DFT results

Formula	Symmetry	Theory	Volume [Å³ per atom]
InGa2AlSb4	#46	DFT (LDA)	29.5